DFT results

- rhombohedral In1 Sc1 Se2 in R3m, Sc-on-In antisite ($\mathrm{Sc_{In}}$), Δμ at the growth limit of lowest defect ΔH$_f$: r²SCAN+rVV10 with HSE06 band edges (remark: further charges may be stable) midgap formation energy 2.18 eV